Computed values

crystal & system & theory & remark & energy to transfer that N atom into the electrode [eV] \\
\hline
a shorted capacitor of wurtzite AlN (0001) between WSi2(110) electrodes & 8 cation planes thick, tetragonal WSi2 strained to fit the film, abrupt single-domain model, polarized from bottom to top, with one N moved from the film's outermost layer into the electrode at the bottom interface, one per 75 Å², neutral cell & LDA on r2SCAN+rVV10 geometries & not checked against measurements; an electrode reconstructed & 2.90 \\